PtTa$_{3}$N (space group Pm$\bar{3}$m, no. 221) by DFT-PBEsol → formation energy -0.76 eV per atom
MoTi$_{3}$CN$_{3}$ (space group Pmm2, no. 25) by TM (remark: doubtful: it includes the strain energy of another functional's geometry) → formation energy -1.31 eV per atom
HfTi$_{3}$CN$_{3}$ (space group P4mm, no. 99) by r²SCAN+SOC → formation energy -1.72 eV per atom
Sn$_{3}$CSi$_{2}$ (space group Imm2, no. 44) by DFT-PBEsol → formation energy 0.43 eV per atom